DFT results

cubic Fe5O8Zn (space group F-43m), ε_[111] = +1%, uniaxial
functional: MACE-MPA-0 (machine-learned potential)
remark: not the ground state
energy relative to the unstrained cell: 0.708 meV/atom
uniaxial stress, positive in tension: 1.985 GPa

Au3Cu2Ag3 (space group P-4m2), +3% biaxial strain in the (001) plane
functional: DFT-PBE
energy relative to the unstrained cell: 6.958 meV/atom
mean in-plane stress, positive in tension: 1.940 GPa

orthorhombic InN4Sc3 (space group Pmm2), +3% biaxial strain parallel to (001)
functional: MACE-MPA-0+D3(BJ) (machine-learned potential)
energy relative to the unstrained cell: 15.34 meV/atom
mean in-plane stress, positive in tension: 5.790 GPa

Sr2TiRuO6 (space group P4/mmm), +1.5% biaxial strain in the (001) plane
functional: PET-OMAD-S (machine-learned potential)
energy relative to the unstrained cell: 5.435 meV/atom
mean in-plane stress, positive in tension: 4.827 GPa

cubic perovskite cesium lead fluoride, +0.75% biaxial strain parallel to (001)
functional: PBE+D3
energy relative to the unstrained cell: 0.773 meV/atom
mean in-plane stress, positive in tension: 0.699 GPa

MoS4Ta, free-standing 2D crystal, in-plane uniaxial ε = -0.5%, ⊥ shortest lattice translation
functional: PET-OMAD-S (machine-learned potential)
energy relative to the unstrained cell: 0.217 meV/atom
uniaxial stress, positive in tension: -0.464 N/m

YInF6 (space group P4/mmm), +1.5% biaxial strain in the (110) plane
functional: DFT-PBEsol
energy relative to the unstrained cell: 3.331 meV/atom
mean in-plane stress, positive in tension: 1.841 GPa

FeBiI (space group Pmn21), -0.75% uniaxial strain along [001]
functional: PET-OMat-S (machine-learned potential)
energy relative to the unstrained cell: 0.514 meV/atom
uniaxial stress, positive in tension: -0.871 GPa

hexagonal AgAsSr (space group P63/mmc), ε_[1-100] = +2.4%, uniaxial
functional: DFT-PBE
energy relative to the unstrained cell: 3.984 meV/atom
uniaxial stress, positive in tension: 2.088 GPa

TiTaRu2 (space group P4/mmm), +1% biaxial strain in the (001) plane
functional: PET-MAD-S 1.6 (machine-learned potential)
energy relative to the unstrained cell: 2.329 meV/atom
mean in-plane stress, positive in tension: 2.466 GPa

ε-indium monoselenide, +1.5% biaxial strain parallel to (0001)
functional: PBE+D4
energy relative to the unstrained cell: 2.946 meV/atom
mean in-plane stress, positive in tension: 1.001 GPa

Ga4Te3Se (space group P3m1), +2.25% biaxial strain in the (0001) plane, other dimensions held
functional: PET-OMAD-S+D3(BJ) (machine-learned potential)
energy relative to the unstrained cell: 8.506 meV/atom
mean in-plane stress, positive in tension: 2.143 GPa

orthorhombic AsGaInP (space group Pmn21), +2% equibiaxial strain in (001), other strain components zero
functional: PET-MAD-S 1.6+D3(BJ) (machine-learned potential)
energy relative to the unstrained cell: 8.368 meV/atom
mean in-plane stress, positive in tension: 2.696 GPa

Ba2LaCu3O7 (space group Pmmm), -2% biaxial strain in the (001) plane
functional: PET-MAD-S 1.6 (machine-learned potential)
energy relative to the unstrained cell: 9.881 meV/atom
mean in-plane stress, positive in tension: -6.016 GPa

trigonal Ge5Si (space group P3m1), -2% biaxial strain parallel to (0001)
functional: DFT-PBEsol
energy relative to the unstrained cell: 10.46 meV/atom
mean in-plane stress, positive in tension: -3.847 GPa

trigonal Hg2S2SeZn (space group P3m1), ε_[1-100] = -3%, uniaxial
functional: Stillinger-Weber (force field)
energy relative to the unstrained cell: 4.664 meV/atom
uniaxial stress, positive in tension: -1.961 GPa

trigonal GaInN2 (space group P3m1), +1.5% equibiaxial strain in (0001), other strain components zero
functional: DFT-r2SCAN
energy relative to the unstrained cell: 6.420 meV/atom
mean in-plane stress, positive in tension: 5.178 GPa

orthorhombic NbO4Ti (space group Pca21), -1.2% biaxial strain parallel to (100)
functional: MACE-MPA-0 (machine-learned potential)
energy relative to the unstrained cell: 2.182 meV/atom
mean in-plane stress, positive in tension: -2.446 GPa

SnO (tin monoxide), free-standing 2D crystal, under an in-plane biaxial strain of +1%
functional: DFT (LDA)
energy relative to the unstrained cell: 1.858 meV/atom
mean in-plane stress, positive in tension: 0.826 N/m

Cu2Ti3TeP6O24 (space group R3), -1.5% biaxial strain in the (0001) plane
functional: DFT-PBEsol
energy relative to the unstrained cell: 3.069 meV/atom
mean in-plane stress, positive in tension: -2.413 GPa

tetragonal CoRuTaTi (space group P4mm), +1% biaxial strain parallel to (110)
functional: MACE-MPA-0 (machine-learned potential)
energy relative to the unstrained cell: 2.084 meV/atom
mean in-plane stress, positive in tension: 2.271 GPa

GeTiO4 (space group P-421m), +1.6% biaxial strain in the (001) plane, other dimensions held
functional: PET-OMAD-S (machine-learned potential)
energy relative to the unstrained cell: 6.741 meV/atom
mean in-plane stress, positive in tension: 6.519 GPa

monoclinic CdCl4Zn (space group C2/m), sheared by +3% between the [010] and [001] axes
functional: MACE-MPA-0+D3(BJ) (machine-learned potential)
energy relative to the unstrained cell: 1.279 meV/atom
shear stress: 0.594 GPa

paraelectric cesium dihydrogen phosphate, ε_[001] = -4.5%, uniaxial
functional: AM05
energy relative to the unstrained cell: 2.999 meV/atom
uniaxial stress, positive in tension: -1.601 GPa

trigonal SrCeO3 (strontium cerate) (space group P3m1), +2.4% equibiaxial strain in (0001), other strain components zero
functional: PBE+D3
energy relative to the unstrained cell: 15.10 meV/atom
mean in-plane stress, positive in tension: 6.363 GPa

monoclinic Cl3I2Na5 (space group C2/m), +1% biaxial strain parallel to (001)
functional: PET-OMAD-S (machine-learned potential)
energy relative to the unstrained cell: 0.627 meV/atom
mean in-plane stress, positive in tension: 0.377 GPa

rhombohedral CdN2Si (space group R3m), +1% equibiaxial strain in (0001), other strain components zero
functional: DFT-PBEsol
energy relative to the unstrained cell: 2.228 meV/atom
mean in-plane stress, positive in tension: 3.052 GPa

tetragonal BaSrTi2O6 (BST50) (space group P4/mmm), +3% biaxial strain parallel to (001)
functional: CHGNet 0.3.0+D3(BJ) (machine-learned potential)
energy relative to the unstrained cell: 19.85 meV/atom
mean in-plane stress, positive in tension: 8.287 GPa

trigonal AlAs2Ga2Sb (space group P3m1), -3% [11-20] uniaxial strain, lateral dimensions fixed
functional: DFT-PBE
energy relative to the unstrained cell: 7.564 meV/atom
uniaxial stress, positive in tension: -3.294 GPa

CaZrPd4Bi2 (space group R-3m), +1.5% biaxial strain in the (0001) plane
functional: PET-MAD-S 1.6 (machine-learned potential)
energy relative to the unstrained cell: 4.538 meV/atom
mean in-plane stress, positive in tension: 2.333 GPa

orthorhombic AlGa2In2N5 (space group C2221), ε_[010] = +1%, uniaxial
functional: GFN1-xTB (tight binding)
energy relative to the unstrained cell: 0.348 meV/atom
uniaxial stress, positive in tension: 0.763 GPa

trigonal TiO2 (titanium dioxide) (space group P3221), -0.8% biaxial strain parallel to (0001)
functional: LAK
energy relative to the unstrained cell: 0.621 meV/atom
mean in-plane stress, positive in tension: -0.559 GPa